crystal  symmetry  method  n(0)  high-frequency dielectric constant  optical constant n at 589 nm  zero-frequency electronic birefringence Δn(0)  optical birefringence at 589 nm  photon energy at which the direct absorption coefficient reaches 1 μm⁻¹ [eV]
Li2YBiTe4  P2/m, #10  r2SCAN+rVV10 shifted to the HSE06 gap  3.28  10.8  4.18  0.144  0.358  2.16